When a neodymium vacancy in Nd(SO4)(OH) (neodymium sulfate hydroxide) [P21/c, #14] is calculated with r2SCAN with HSE06 band edges, the number of unpaired spins in the +2 charge state (4f electrons not counted) is 1, the number of unpaired spins in the +1 charge state (4f electrons not counted) is 0.00, the number of unpaired spins in the 0 charge state (4f electrons not counted) is 1, the number of unpaired spins in the -1 charge state (4f electrons not counted) is 0.00 and the number of unpaired spins in the -3 charge state (4f electrons not counted) is 0.00.
We ran r2SCAN with HSE06 band edges on a thulium self-interstitial in perovskite LaTmO3 and found that its number of unpaired spins in the +3 charge state (4f electrons not counted) is 0.00, its number of unpaired spins in the +2 charge state (4f electrons not counted) is 1 and its number of unpaired spins in the 0 charge state (4f electrons not counted) is 1.
We ran r2SCAN with HSE06 band edges on Tb on Ba's site in BaGa2Si2O8 [C2/c] and found that its number of unpaired spins in the +1 charge state (4f electrons not counted) is 0.00, its number of unpaired spins in the 0 charge state (4f electrons not counted) is 1 and its number of unpaired spins in the -1 charge state (4f electrons not counted) is 0.00.
We ran r2SCAN+rVV10 with HSE06 band edges on substitutional samarium on the zinc site in MgZnTe2 (magnesium zinc telluride) [I-42d, #122] (remark: further charges may be stable) and found that its number of unpaired spins in the +1 charge state (4f electrons not counted) is 0.00 and its number of unpaired spins in the 0 charge state (4f electrons not counted) is 1.
When Rb on Dy's site in RbDyO2 [R-3m] is calculated with r2SCAN with HSE06 band edges (remark: further charges may be stable), the number of unpaired spins in the -1 charge state (4f electrons not counted) is 1 and the number of unpaired spins in the -2 charge state (4f electrons not counted) is 0.00.
When substitutional magnesium on the holmium site in CsHoZnTe3 (cesium holmium zinc telluride) [Cmcm, #63] is calculated with r2SCAN+rVV10 with HSE06 band edges (remark: further charges may be stable), the number of unpaired spins in the 0 charge state (4f electrons not counted) is 1 and the number of unpaired spins in the -1 charge state (4f electrons not counted) is 0.00.
When substitutional samarium on the magnesium site in MgB2C2 [Cmce, #64] (8f site, fractional coordinates 0, 0.22, 0.49) is calculated with r2SCAN with HSE06 band edges, the number of unpaired spins in the +1 charge state (4f electrons not counted) is 0.00 and the number of unpaired spins in the 0 charge state (4f electrons not counted) is 1.
We ran r2SCAN with HSE06 band edges on a terbium-on-tin antisite in Tb3CuSnS7 (terbium copper tin sulfide) [P63, #173] (remark: further charges may be stable) and found that its number of unpaired spins in the 0 charge state (4f electrons not counted) is 1 and its number of unpaired spins in the -1 charge state (4f electrons not counted) is 0.00.